Relaxed structures from a DFT study of Ni at the Σ9 (111)/(-1-15)[1-10] asymmetric tilt grain boundary in fcc Cu

They can include metastable forms and reference structures, such as a clean host or a free molecule. Learned potentials proposed many of the starting structures, and made any amorphous part.

A periodic cell (Cu215Ni), relaxed in r2SCAN with the first 36 atoms held:
216
Lattice="7.5851 0 0 0 13.1378 0 0 6.1468 25.0538" pbc="T T T"
Cu 1.896 10.55 0.314
Cu 4.425 10.55 0.314
Cu 6.953 10.55 0.314
Cu 0.632 3.901 0.611
Cu 3.16 3.901 0.611
Cu 5.689 3.901 0.611
Cu 0.632 8.397 0.719
Cu 3.16 8.397 0.719
Cu 5.689 8.397 0.719
Cu 0.632 12.744 0.746
Cu 3.16 12.744 0.746
Cu 5.689 12.744 0.746
Cu 1.896 1.789 0.836
Cu 4.425 1.789 0.836
Cu 6.953 1.789 0.836
Cu 1.896 6.117 0.781
Cu 4.425 6.117 0.781
Cu 6.953 6.117 0.781
Cu 0.632 15.671 23.063
Cu 3.16 15.671 23.063
Cu 5.689 15.671 23.063
Cu 1.896 9.427 23.231
Cu 4.425 9.427 23.231
Cu 6.953 9.427 23.231
Cu 0.632 18.055 23.549
Cu 3.16 18.055 23.549
Cu 5.689 18.055 23.549
Cu 0.632 11.553 23.761
Cu 3.16 11.553 23.761
Cu 5.689 11.553 23.761
Cu 0.632 7.413 23.896
Cu 3.16 7.413 23.896
Cu 5.689 7.413 23.896
Cu 1.896 13.727 23.872
Cu 4.425 13.727 23.872
Cu 6.953 13.727 23.872
Cu 0.636 9.895 2.627
Cu 3.164 9.895 2.626
Cu 5.693 9.895 2.626
Cu 1.899 12.026 2.744
Cu 4.428 12.027 2.745
Cu 6.956 12.027 2.744
Cu 0.636 1.077 2.838
Cu 3.164 1.077 2.837
Cu 5.693 1.077 2.837
Cu 1.901 3.289 2.792
Cu 4.43 3.289 2.793
Cu 6.959 3.289 2.793
Cu 0.636 5.439 2.809
Cu 3.164 5.439 2.809
Cu 5.693 5.439 2.809
Cu 1.9 7.661 2.763
Cu 4.429 7.662 2.764
Cu 6.957 7.661 2.764
Cu 0.641 6.931 4.823
Cu 3.169 6.931 4.823
Cu 5.698 6.931 4.823
Cu 1.905 9.143 4.75
Cu 4.433 9.144 4.751
Cu 6.961 9.143 4.751
Cu 0.64 11.311 4.787
Cu 3.168 11.31 4.787
Cu 5.697 11.31 4.787
Cu 1.905 13.497 4.849
Cu 4.433 13.498 4.85
Cu 6.961 13.497 4.85
Cu 0.641 2.555 4.873
Cu 3.17 2.555 4.872
Cu 5.698 2.555 4.872
Cu 1.905 4.731 4.887
Cu 4.433 4.731 4.887
Cu 6.961 4.731 4.888
Cu 0.642 8.405 6.836
Cu 3.17 8.405 6.838
Cu 5.699 8.405 6.838
Cu 1.907 1.827 6.934
Cu 4.435 1.827 6.935
Cu 6.963 1.827 6.934
Cu 1.906 6.206 6.902
Cu 4.434 6.205 6.901
Cu 6.962 6.206 6.903
Cu 1.906 10.581 6.85
Cu 4.434 10.582 6.851
Cu 6.962 10.581 6.85
Cu 0.643 12.778 6.87
Cu 3.171 12.778 6.87
Cu 5.699 12.778 6.87
Cu 0.641 3.993 6.975
Cu 3.17 3.993 6.973
Cu 5.698 3.993 6.973
Cu 1.91 7.698 8.916
Cu 4.44 7.696 8.915
Cu 6.97 7.698 8.917
Cu 0.647 9.847 8.931
Cu 3.175 9.847 8.93
Cu 5.704 9.847 8.93
Cu 1.912 12.061 8.882
Cu 4.441 12.06 8.882
Cu 6.969 12.061 8.882
Cu 0.646 5.476 8.961
Cu 3.174 5.474 8.961
Cu 5.703 5.474 8.961
Cu 3.176 14.249 8.976
Cu 5.704 14.249 8.976
Cu 0.647 14.25 8.976
Cu 1.912 3.243 9.1
Cu 4.439 3.242 9.101
Cu 6.966 3.243 9.1
Cu 0.652 7.011 10.95
Cu 3.181 7.021 10.941
Cu 5.708 7.021 10.941
Cu 0.653 11.349 10.882
Cu 3.181 11.35 10.882
Cu 5.71 11.35 10.882
Cu 1.904 4.743 11.009
Cu 4.44 4.743 11.005
Cu 6.977 4.744 11.009
Cu 1.914 13.534 10.975
Cu 4.443 13.534 10.974
Cu 6.971 13.535 10.975
Cu 1.92 9.237 11.116
Cu 4.448 9.239 11.114
Cu 6.977 9.236 11.115
Cu 0.649 15.728 11.417
Cu 3.176 15.729 11.41
Cu 5.706 15.729 11.41
Ni 0.64 5.558 12.902
Cu 3.16 5.555 12.901
Cu 5.707 5.554 12.901
Cu 1.913 11.866 12.875
Cu 4.442 11.868 12.876
Cu 6.971 11.866 12.875
Cu 1.899 7.72 13.013
Cu 4.435 7.725 13.012
Cu 6.971 7.72 13.013
Cu 1.919 14.365 13.226
Cu 4.446 14.368 13.224
Cu 6.973 14.365 13.226
Cu 3.175 9.851 13.542
Cu 5.706 9.851 13.543
Cu 0.648 9.855 13.55
Cu 1.896 3.62 13.705
Cu 4.433 3.615 13.712
Cu 6.97 3.62 13.707
Cu 0.649 12.751 14.726
Cu 3.178 12.751 14.726
Cu 5.705 12.751 14.726
Cu 1.895 6.113 14.868
Cu 4.43 6.113 14.871
Cu 6.963 6.113 14.868
Cu 1.915 8.511 15.319
Cu 4.442 8.513 15.32
Cu 6.97 8.511 15.319
Cu 0.646 15.143 15.267
Cu 3.174 15.142 15.267
Cu 5.703 15.142 15.266
Cu 1.91 10.899 15.755
Cu 4.437 10.9 15.756
Cu 6.965 10.899 15.754
Cu 0.636 4.335 15.938
Cu 3.163 4.335 15.94
Cu 5.694 4.335 15.939
Cu 1.909 13.44 16.716
Cu 4.438 13.44 16.717
Cu 6.966 13.44 16.716
Cu 0.64 6.886 16.828
Cu 3.168 6.886 16.828
Cu 5.698 6.886 16.828
Cu 0.644 9.285 17.35
Cu 3.172 9.284 17.352
Cu 5.701 9.285 17.351
Cu 1.903 15.835 17.359
Cu 4.432 15.836 17.358
Cu 6.961 15.835 17.359
Cu 0.639 11.659 17.893
Cu 3.168 11.659 17.893
Cu 5.697 11.659 17.893
Cu 1.9 5.118 18.009
Cu 4.428 5.119 18.007
Cu 6.957 5.118 18.008
Cu 0.641 14.163 18.763
Cu 3.17 14.164 18.762
Cu 5.698 14.164 18.762
Cu 1.904 7.623 18.875
Cu 4.432 7.623 18.876
Cu 6.961 7.623 18.875
Cu 1.902 9.996 19.419
Cu 4.431 9.997 19.419
Cu 6.959 9.997 19.42
Cu 0.636 16.586 19.411
Cu 3.165 16.586 19.411
Cu 5.693 16.586 19.411
Cu 1.901 12.394 19.94
Cu 4.43 12.394 19.94
Cu 6.957 12.394 19.94
Cu 0.634 5.843 20.054
Cu 3.163 5.843 20.053
Cu 5.691 5.843 20.053
Cu 1.903 14.949 20.83
Cu 4.431 14.949 20.831
Cu 6.959 14.949 20.83
Cu 0.637 8.382 21.015
Cu 3.165 8.382 21.014
Cu 5.694 8.382 21.014
Cu 0.631 10.77 21.453
Cu 3.16 10.769 21.453
Cu 5.688 10.769 21.453
Cu 1.897 17.28 21.503
Cu 4.425 17.28 21.504
Cu 6.954 17.279 21.503
Cu 0.637 13.169 21.897
Cu 3.166 13.168 21.897
Cu 5.694 13.168 21.897
Cu 1.897 6.531 22.045
Cu 4.425 6.531 22.045
Cu 6.953 6.531 22.045

A periodic cell (Cu215Ni), relaxed in r2SCAN with the first 36 atoms held:
216
Lattice="7.5851 0 0 0 13.1378 0 0 6.1468 25.0538" pbc="T T T"
Cu 1.896 10.55 0.314
Cu 4.425 10.55 0.314
Cu 6.953 10.55 0.314
Cu 0.632 3.901 0.611
Cu 3.16 3.901 0.611
Cu 5.689 3.901 0.611
Cu 0.632 8.397 0.719
Cu 3.16 8.397 0.719
Cu 5.689 8.397 0.719
Cu 0.632 12.744 0.746
Cu 3.16 12.744 0.746
Cu 5.689 12.744 0.746
Cu 1.896 1.789 0.836
Cu 4.425 1.789 0.836
Cu 6.953 1.789 0.836
Cu 1.896 6.117 0.781
Cu 4.425 6.117 0.781
Cu 6.953 6.117 0.781
Cu 0.632 15.671 23.063
Cu 3.16 15.671 23.063
Cu 5.689 15.671 23.063
Cu 1.896 9.427 23.231
Cu 4.425 9.427 23.231
Cu 6.953 9.427 23.231
Cu 0.632 18.055 23.549
Cu 3.16 18.055 23.549
Cu 5.689 18.055 23.549
Cu 0.632 11.553 23.761
Cu 3.16 11.553 23.761
Cu 5.689 11.553 23.761
Cu 0.632 7.413 23.896
Cu 3.16 7.413 23.896
Cu 5.689 7.413 23.896
Cu 1.896 13.727 23.872
Cu 4.425 13.727 23.872
Cu 6.953 13.727 23.872
Cu 0.636 9.896 2.626
Cu 3.164 9.896 2.627
Cu 5.693 9.896 2.627
Cu 1.899 12.027 2.744
Cu 4.428 12.027 2.744
Cu 6.956 12.027 2.744
Cu 0.635 1.079 2.837
Cu 3.164 1.078 2.838
Cu 5.692 1.078 2.837
Cu 1.902 3.291 2.792
Cu 4.43 3.291 2.792
Cu 6.958 3.291 2.792
Cu 0.636 5.44 2.809
Cu 3.164 5.44 2.809
Cu 5.693 5.44 2.809
Cu 1.9 7.662 2.764
Cu 4.428 7.663 2.764
Cu 6.957 7.662 2.764
Cu 0.641 6.933 4.822
Cu 3.169 6.933 4.823
Cu 5.697 6.933 4.823
Cu 1.905 9.145 4.751
Cu 4.434 9.145 4.751
Cu 6.962 9.145 4.751
Cu 0.64 11.311 4.788
Cu 3.168 11.312 4.787
Cu 5.697 11.312 4.787
Cu 1.904 13.499 4.849
Cu 4.433 13.499 4.85
Cu 6.962 13.499 4.849
Cu 0.641 2.557 4.872
Cu 3.17 2.557 4.872
Cu 5.698 2.557 4.872
Cu 1.905 4.733 4.887
Cu 4.433 4.734 4.887
Cu 6.961 4.733 4.887
Cu 0.642 8.408 6.838
Cu 3.17 8.407 6.838
Cu 5.698 8.407 6.838
Cu 1.906 1.829 6.933
Cu 4.435 1.829 6.933
Cu 6.963 1.829 6.933
Cu 1.905 6.208 6.9
Cu 4.433 6.208 6.902
Cu 6.962 6.208 6.901
Cu 1.906 10.583 6.851
Cu 4.434 10.583 6.85
Cu 6.962 10.584 6.852
Cu 0.642 12.78 6.87
Cu 3.17 12.78 6.87
Cu 5.7 12.78 6.87
Cu 0.641 3.995 6.973
Cu 3.17 3.995 6.973
Cu 5.698 3.995 6.973
Cu 1.91 7.701 8.915
Cu 4.439 7.701 8.917
Cu 6.967 7.701 8.915
Cu 0.646 9.85 8.932
Cu 3.175 9.85 8.932
Cu 5.702 9.85 8.932
Cu 1.912 12.064 8.883
Cu 4.441 12.063 8.881
Cu 6.969 12.064 8.883
Cu 0.645 5.479 8.959
Cu 3.173 5.479 8.959
Cu 5.702 5.479 8.959
Cu 0.647 14.251 8.976
Cu 3.175 14.251 8.974
Cu 5.704 14.251 8.975
Cu 1.91 3.244 9.098
Cu 4.438 3.243 9.099
Cu 6.966 3.244 9.098
Cu 0.651 7.026 10.944
Cu 3.178 7.026 10.944
Cu 5.708 7.027 10.944
Cu 0.653 11.356 10.882
Cu 3.18 11.356 10.883
Cu 5.71 11.356 10.883
Cu 1.911 4.744 11
Cu 4.439 4.745 10.999
Cu 6.968 4.744 11
Cu 1.915 13.541 10.974
Cu 4.443 13.541 10.973
Cu 6.971 13.541 10.975
Cu 1.92 9.244 11.118
Cu 4.448 9.246 11.12
Cu 6.976 9.245 11.118
Cu 0.648 15.731 11.421
Cu 3.175 15.732 11.427
Cu 5.705 15.732 11.427
Cu 0.64 5.552 12.903
Cu 3.168 5.554 12.903
Cu 5.698 5.554 12.903
Cu 1.907 11.87 12.877
Cu 4.442 11.868 12.874
Cu 6.977 11.87 12.877
Cu 1.902 7.734 13.019
Cu 4.433 7.732 13.017
Cu 6.963 7.734 13.019
Cu 1.907 14.351 13.234
Cu 4.443 14.36 13.231
Cu 6.977 14.35 13.234
Cu 0.647 9.868 13.572
Cu 3.175 9.86 13.555
Cu 5.705 9.861 13.556
Cu 1.905 3.604 13.714
Cu 4.433 3.609 13.716
Cu 6.961 3.603 13.713
Ni 0.649 12.742 14.721
Cu 3.168 12.744 14.725
Cu 5.714 12.742 14.725
Cu 1.901 6.113 14.879
Cu 4.43 6.113 14.878
Cu 6.959 6.113 14.878
Cu 1.916 8.513 15.327
Cu 4.443 8.512 15.324
Cu 6.97 8.513 15.326
Cu 0.645 15.117 15.268
Cu 3.173 15.134 15.27
Cu 5.702 15.134 15.271
Cu 1.902 10.908 15.759
Cu 4.437 10.9 15.759
Cu 6.973 10.909 15.76
Cu 0.637 4.322 15.935
Cu 3.165 4.329 15.94
Cu 5.694 4.329 15.941
Cu 1.901 13.431 16.706
Cu 4.436 13.435 16.711
Cu 6.971 13.431 16.706
Cu 0.641 6.887 16.835
Cu 3.17 6.887 16.835
Cu 5.698 6.887 16.834
Cu 0.644 9.287 17.355
Cu 3.172 9.287 17.354
Cu 5.701 9.287 17.354
Cu 1.904 15.829 17.358
Cu 4.432 15.831 17.359
Cu 6.961 15.829 17.358
Cu 0.64 11.659 17.899
Cu 3.166 11.66 17.896
Cu 5.697 11.659 17.895
Cu 1.901 5.115 18.005
Cu 4.429 5.116 18.008
Cu 6.958 5.115 18.005
Cu 0.641 14.159 18.759
Cu 3.168 14.159 18.756
Cu 5.699 14.16 18.757
Cu 1.905 7.624 18.88
Cu 4.433 7.624 18.88
Cu 6.962 7.623 18.88
Cu 1.902 9.997 19.422
Cu 4.43 9.998 19.422
Cu 6.959 9.997 19.422
Cu 0.637 16.584 19.409
Cu 3.165 16.583 19.409
Cu 5.694 16.583 19.409
Cu 1.901 12.395 19.943
Cu 4.429 12.395 19.941
Cu 6.957 12.394 19.942
Cu 0.635 5.84 20.052
Cu 3.163 5.841 20.052
Cu 5.692 5.841 20.052
Cu 1.902 14.947 20.827
Cu 4.431 14.947 20.827
Cu 6.959 14.947 20.827
Cu 0.637 8.382 21.017
Cu 3.165 8.383 21.017
Cu 5.694 8.382 21.017
Cu 0.631 10.77 21.454
Cu 3.16 10.77 21.454
Cu 5.688 10.77 21.454
Cu 1.897 17.278 21.502
Cu 4.426 17.278 21.502
Cu 6.954 17.278 21.503
Cu 0.637 13.169 21.898
Cu 3.166 13.169 21.898
Cu 5.694 13.169 21.897
Cu 1.897 6.529 22.044
Cu 4.425 6.53 22.044
Cu 6.954 6.529 22.044

A periodic cell (Cu215Ni), relaxed in r2SCAN with the first 36 atoms held:
216
Lattice="7.5851 0 0 0 13.1378 0 0 6.1468 25.0538" pbc="T T T"
Cu 1.896 10.55 0.314
Cu 4.425 10.55 0.314
Cu 6.953 10.55 0.314
Cu 0.632 3.901 0.611
Cu 3.16 3.901 0.611
Cu 5.689 3.901 0.611
Cu 0.632 8.397 0.719
Cu 3.16 8.397 0.719
Cu 5.689 8.397 0.719
Cu 0.632 12.744 0.746
Cu 3.16 12.744 0.746
Cu 5.689 12.744 0.746
Cu 1.896 1.789 0.836
Cu 4.425 1.789 0.836
Cu 6.953 1.789 0.836
Cu 1.896 6.117 0.781
Cu 4.425 6.117 0.781
Cu 6.953 6.117 0.781
Cu 0.632 15.671 23.063
Cu 3.16 15.671 23.063
Cu 5.689 15.671 23.063
Cu 1.896 9.427 23.231
Cu 4.425 9.427 23.231
Cu 6.953 9.427 23.231
Cu 0.632 18.055 23.549
Cu 3.16 18.055 23.549
Cu 5.689 18.055 23.549
Cu 0.632 11.553 23.761
Cu 3.16 11.553 23.761
Cu 5.689 11.553 23.761
Cu 0.632 7.413 23.896
Cu 3.16 7.413 23.896
Cu 5.689 7.413 23.896
Cu 1.896 13.727 23.872
Cu 4.425 13.727 23.872
Cu 6.953 13.727 23.872
Cu 0.636 9.898 2.626
Cu 3.164 9.898 2.626
Cu 5.693 9.898 2.626
Cu 1.899 12.029 2.745
Cu 4.428 12.029 2.744
Cu 6.956 12.029 2.745
Cu 0.635 1.081 2.837
Cu 3.164 1.081 2.837
Cu 5.692 1.081 2.837
Cu 1.902 3.293 2.792
Cu 4.43 3.292 2.792
Cu 6.958 3.293 2.792
Cu 0.636 5.442 2.809
Cu 3.164 5.443 2.809
Cu 5.693 5.443 2.809
Cu 1.9 7.665 2.763
Cu 4.428 7.664 2.763
Cu 6.957 7.664 2.764
Cu 4.433 9.148 4.75
Cu 0.64 6.937 4.823
Cu 3.169 6.937 4.822
Cu 5.697 6.936 4.822
Cu 1.904 9.148 4.75
Cu 6.961 9.148 4.75
Cu 0.639 11.315 4.787
Cu 3.168 11.315 4.787
Cu 5.696 11.315 4.788
Cu 1.904 13.503 4.848
Cu 4.432 13.502 4.849
Cu 6.96 13.503 4.849
Cu 0.641 2.561 4.871
Cu 3.169 2.561 4.871
Cu 5.698 2.561 4.871
Cu 1.905 4.737 4.886
Cu 4.432 4.737 4.886
Cu 6.961 4.737 4.886
Cu 0.641 8.414 6.84
Cu 3.169 8.412 6.837
Cu 5.698 8.412 6.837
Cu 1.906 1.834 6.933
Cu 4.434 1.833 6.933
Cu 6.963 1.834 6.933
Cu 1.905 6.214 6.9
Cu 4.433 6.214 6.9
Cu 6.961 6.214 6.9
Cu 1.905 10.587 6.851
Cu 4.433 10.587 6.85
Cu 6.962 10.587 6.85
Cu 0.642 12.786 6.866
Cu 3.169 12.784 6.87
Cu 5.7 12.784 6.87
Cu 0.641 4.002 6.972
Cu 3.169 4.002 6.972
Cu 5.697 4.001 6.972
Cu 1.91 7.709 8.915
Cu 4.438 7.709 8.915
Cu 6.967 7.709 8.914
Cu 0.645 9.861 8.939
Cu 3.173 9.855 8.932
Cu 5.702 9.855 8.931
Cu 1.903 12.067 8.88
Cu 4.439 12.068 8.877
Cu 6.975 12.066 8.88
Cu 0.645 5.487 8.959
Cu 3.173 5.487 8.959
Cu 5.701 5.487 8.959
Cu 0.647 14.259 8.974
Cu 3.174 14.255 8.973
Cu 5.705 14.256 8.973
Cu 4.438 3.249 9.094
Cu 1.911 3.251 9.094
Cu 6.966 3.251 9.094
Cu 0.65 7.037 10.943
Cu 3.177 7.041 10.943
Cu 5.707 7.041 10.942
Ni 0.651 11.367 10.869
Cu 3.171 11.366 10.869
Cu 5.717 11.365 10.869
Cu 1.911 4.749 10.998
Cu 6.968 4.749 10.998
Cu 4.439 4.751 10.998
Cu 1.908 13.533 10.968
Cu 4.442 13.543 10.968
Cu 6.976 13.532 10.968
Cu 1.908 9.268 11.125
Cu 4.445 9.262 11.124
Cu 6.982 9.268 11.123
Cu 0.648 15.731 11.409
Cu 3.175 15.732 11.408
Cu 5.706 15.732 11.408
Cu 0.641 5.561 12.899
Cu 3.17 5.562 12.898
Cu 5.697 5.562 12.898
Cu 1.905 11.863 12.853
Cu 4.441 11.866 12.857
Cu 6.977 11.863 12.853
Cu 1.905 7.739 13.016
Cu 4.433 7.741 13.017
Cu 6.96 7.74 13.015
Cu 1.918 14.362 13.22
Cu 4.445 14.365 13.222
Cu 6.973 14.361 13.22
Cu 0.647 9.864 13.554
Cu 3.175 9.869 13.57
Cu 5.703 9.868 13.57
Cu 1.906 3.611 13.707
Cu 4.434 3.614 13.713
Cu 6.962 3.611 13.707
Cu 0.649 12.738 14.715
Cu 3.176 12.738 14.713
Cu 5.707 12.738 14.714
Cu 1.902 6.113 14.875
Cu 4.431 6.113 14.876
Cu 6.959 6.113 14.875
Cu 1.913 8.511 15.326
Cu 4.443 8.51 15.328
Cu 6.973 8.511 15.326
Cu 0.647 15.133 15.262
Cu 3.175 15.132 15.264
Cu 5.704 15.132 15.264
Cu 1.908 10.898 15.769
Cu 4.437 10.899 15.767
Cu 6.965 10.898 15.768
Cu 0.637 4.329 15.938
Cu 3.165 4.328 15.938
Cu 5.695 4.328 15.938
Cu 1.909 13.431 16.709
Cu 4.438 13.432 16.71
Cu 6.966 13.431 16.709
Cu 0.641 6.883 16.835
Cu 3.17 6.884 16.834
Cu 5.698 6.884 16.834
Cu 0.644 9.282 17.359
Cu 3.172 9.283 17.358
Cu 5.7 9.282 17.358
Cu 1.904 15.828 17.355
Cu 4.433 15.828 17.355
Cu 6.962 15.828 17.356
Cu 0.639 11.657 17.9
Cu 3.168 11.657 17.9
Cu 5.695 11.657 17.9
Cu 1.901 5.113 18.007
Cu 4.429 5.113 18.006
Cu 6.957 5.113 18.007
Cu 0.641 14.159 18.758
Cu 3.169 14.159 18.758
Cu 5.698 14.159 18.758
Cu 1.905 7.62 18.88
Cu 4.433 7.62 18.881
Cu 6.961 7.62 18.881
Cu 1.902 9.995 19.424
Cu 4.43 9.995 19.425
Cu 6.958 9.995 19.424
Cu 0.637 16.581 19.408
Cu 3.166 16.581 19.408
Cu 5.694 16.581 19.408
Cu 1.901 12.394 19.943
Cu 4.429 12.394 19.944
Cu 6.957 12.394 19.943
Cu 0.635 5.839 20.053
Cu 3.163 5.838 20.053
Cu 5.691 5.838 20.053
Cu 1.903 14.947 20.827
Cu 4.431 14.946 20.827
Cu 6.96 14.947 20.827
Cu 0.637 8.381 21.018
Cu 3.165 8.381 21.019
Cu 5.694 8.381 21.019
Cu 0.631 10.769 21.455
Cu 3.159 10.769 21.455
Cu 5.688 10.769 21.455
Cu 1.897 17.277 21.502
Cu 4.425 17.277 21.502
Cu 6.954 17.277 21.503
Cu 0.637 13.169 21.898
Cu 3.166 13.169 21.899
Cu 5.695 13.169 21.898
Cu 1.897 6.528 22.044
Cu 4.425 6.528 22.044
Cu 6.954 6.528 22.044

A periodic cell (Cu215Ni), relaxed in r2SCAN with the first 36 atoms held:
216
Lattice="7.5851 0 0 0 13.1378 0 0 6.1468 25.0538" pbc="T T T"
Cu 1.896 10.55 0.314
Cu 4.425 10.55 0.314
Cu 6.953 10.55 0.314
Cu 0.632 3.901 0.611
Cu 3.16 3.901 0.611
Cu 5.689 3.901 0.611
Cu 0.632 8.397 0.719
Cu 3.16 8.397 0.719
Cu 5.689 8.397 0.719
Cu 0.632 12.744 0.746
Cu 3.16 12.744 0.746
Cu 5.689 12.744 0.746
Cu 1.896 1.789 0.836
Cu 4.425 1.789 0.836
Cu 6.953 1.789 0.836
Cu 1.896 6.117 0.781
Cu 4.425 6.117 0.781
Cu 6.953 6.117 0.781
Cu 0.632 15.671 23.063
Cu 3.16 15.671 23.063
Cu 5.689 15.671 23.063
Cu 1.896 9.427 23.231
Cu 4.425 9.427 23.231
Cu 6.953 9.427 23.231
Cu 0.632 18.055 23.549
Cu 3.16 18.055 23.549
Cu 5.689 18.055 23.549
Cu 0.632 11.553 23.761
Cu 3.16 11.553 23.761
Cu 5.689 11.553 23.761
Cu 0.632 7.413 23.896
Cu 3.16 7.413 23.896
Cu 5.689 7.413 23.896
Cu 1.896 13.727 23.872
Cu 4.425 13.727 23.872
Cu 6.953 13.727 23.872
Cu 0.636 9.896 2.626
Cu 3.164 9.895 2.626
Cu 5.693 9.896 2.627
Cu 1.9 12.027 2.744
Cu 4.428 12.027 2.744
Cu 6.956 12.027 2.744
Cu 0.636 1.077 2.838
Cu 3.164 1.078 2.838
Cu 5.692 1.077 2.838
Cu 1.902 3.29 2.792
Cu 4.43 3.29 2.792
Cu 6.959 3.289 2.793
Cu 0.636 5.439 2.808
Cu 3.164 5.439 2.808
Cu 5.693 5.439 2.808
Cu 1.9 7.662 2.763
Cu 4.428 7.662 2.763
Cu 6.957 7.662 2.763
Cu 0.641 6.932 4.821
Cu 3.17 6.932 4.821
Cu 5.697 6.932 4.822
Cu 1.905 9.144 4.75
Cu 4.433 9.144 4.751
Cu 6.962 9.144 4.751
Cu 0.64 11.312 4.787
Cu 3.168 11.311 4.788
Cu 5.697 11.311 4.787
Cu 4.433 13.498 4.85
Cu 0.641 2.556 4.872
Cu 3.17 2.556 4.872
Cu 5.698 2.556 4.872
Cu 1.904 4.732 4.886
Cu 4.433 4.732 4.886
Cu 6.962 4.732 4.886
Cu 1.905 13.498 4.851
Cu 6.961 13.498 4.851
Cu 0.642 8.406 6.836
Cu 3.169 8.404 6.839
Cu 5.7 8.404 6.839
Cu 1.905 10.583 6.85
Cu 4.434 10.582 6.85
Cu 6.963 10.583 6.849
Cu 1.907 1.828 6.935
Cu 4.435 1.827 6.933
Cu 6.964 1.828 6.935
Cu 1.905 6.207 6.898
Cu 4.433 6.207 6.899
Cu 6.962 6.207 6.898
Cu 0.643 12.779 6.872
Cu 3.171 12.778 6.872
Cu 5.699 12.778 6.872
Cu 0.641 3.996 6.974
Cu 3.169 3.994 6.971
Cu 5.699 3.994 6.971
Cu 1.904 7.695 8.921
Cu 4.439 7.698 8.915
Cu 6.975 7.694 8.92
Cu 0.646 9.848 8.926
Cu 3.174 9.846 8.927
Cu 5.704 9.846 8.927
Cu 1.912 12.06 8.885
Cu 4.44 12.059 8.885
Cu 6.969 12.061 8.885
Cu 0.646 5.486 8.958
Cu 3.173 5.479 8.954
Cu 5.703 5.479 8.954
Cu 3.176 14.249 8.977
Cu 5.704 14.249 8.977
Cu 0.647 14.25 8.977
Cu 1.911 3.245 9.096
Cu 4.439 3.243 9.093
Cu 6.967 3.244 9.096
Ni 0.653 7.014 10.939
Cu 3.172 7.024 10.937
Cu 5.717 7.023 10.938
Cu 0.652 11.342 10.886
Cu 3.178 11.343 10.885
Cu 5.712 11.343 10.885
Cu 4.44 4.747 10.992
Cu 1.906 4.756 10.991
Cu 6.974 4.756 10.991
Cu 1.914 13.533 10.975
Cu 4.443 13.532 10.974
Cu 6.971 13.533 10.975
Cu 1.912 9.222 11.098
Cu 4.447 9.236 11.111
Cu 6.983 9.221 11.097
Cu 0.649 15.733 11.412
Cu 3.176 15.735 11.41
Cu 5.707 15.735 11.409
Cu 0.641 5.562 12.889
Cu 3.17 5.554 12.893
Cu 5.698 5.553 12.893
Cu 1.914 11.871 12.876
Cu 4.442 11.867 12.876
Cu 6.97 11.872 12.876
Cu 1.899 7.729 13.001
Cu 4.435 7.727 13.009
Cu 6.972 7.729 13.001
Cu 1.918 14.37 13.225
Cu 4.446 14.365 13.223
Cu 6.974 14.371 13.225
Cu 0.647 9.86 13.55
Cu 3.175 9.854 13.544
Cu 5.705 9.854 13.543
Cu 1.904 3.617 13.719
Cu 4.434 3.613 13.714
Cu 6.965 3.617 13.721
Cu 0.649 12.753 14.727
Cu 3.178 12.752 14.727
Cu 5.705 12.752 14.727
Cu 1.902 6.112 14.868
Cu 4.431 6.11 14.869
Cu 6.959 6.113 14.868
Cu 1.915 8.51 15.315
Cu 4.442 8.511 15.315
Cu 6.968 8.51 15.315
Cu 0.647 15.14 15.272
Cu 3.176 15.141 15.271
Cu 5.703 15.141 15.271
Cu 1.909 10.899 15.754
Cu 4.437 10.9 15.757
Cu 6.965 10.899 15.754
Cu 0.637 4.336 15.944
Cu 3.165 4.335 15.944
Cu 5.694 4.335 15.944
Cu 1.91 13.439 16.718
Cu 4.438 13.438 16.72
Cu 6.966 13.439 16.718
Cu 0.641 6.886 16.827
Cu 3.169 6.886 16.826
Cu 5.698 6.886 16.827
Cu 0.643 9.283 17.348
Cu 3.172 9.284 17.35
Cu 5.699 9.285 17.35
Cu 1.904 15.834 17.362
Cu 4.433 15.834 17.362
Cu 6.961 15.834 17.362
Cu 0.639 11.657 17.892
Cu 3.167 11.657 17.894
Cu 5.697 11.658 17.894
Cu 1.9 5.119 18.01
Cu 4.429 5.12 18.009
Cu 6.957 5.119 18.01
Cu 0.641 14.163 18.764
Cu 3.17 14.163 18.764
Cu 5.698 14.163 18.764
Cu 1.904 7.623 18.874
Cu 4.432 7.623 18.874
Cu 6.961 7.623 18.875
Cu 1.901 9.996 19.418
Cu 4.43 9.996 19.42
Cu 6.959 9.995 19.418
Cu 0.637 16.586 19.413
Cu 3.166 16.586 19.412
Cu 5.693 16.586 19.412
Cu 1.901 12.393 19.94
Cu 4.43 12.393 19.94
Cu 6.958 12.393 19.94
Cu 0.634 5.844 20.055
Cu 3.163 5.844 20.055
Cu 5.691 5.844 20.055
Cu 1.903 14.949 20.831
Cu 4.431 14.949 20.831
Cu 6.96 14.949 20.831
Cu 0.637 8.382 21.014
Cu 3.165 8.382 21.014
Cu 5.694 8.382 21.013
Cu 0.631 10.769 21.453
Cu 3.159 10.769 21.453
Cu 5.688 10.768 21.453
Cu 1.897 17.28 21.504
Cu 4.425 17.28 21.505
Cu 6.954 17.28 21.504
Cu 0.638 13.168 21.897
Cu 3.166 13.168 21.897
Cu 5.694 13.168 21.897
Cu 1.897 6.531 22.045
Cu 4.425 6.531 22.046
Cu 6.953 6.531 22.045
